O$_{2}$* → 2O* step on Ru(0001) precovered with N,N'-dimethylacetamidinate (Me-amd) at 3.1 per nm², 1.59 nm² cell, Me-amd: N,N'-dimethylacetamidinate by rev-vdW-DF2 → length of the breaking O-O bond at the TS 1.65 angstrom, abs(ν$_{imag}$) at the TS, rigid slab 439 cm⁻¹, total net Bader charge of the adsorbed species in the TS geometry -1.11 e, ZPE correction to E$_{a}$,fwd -0.03 eV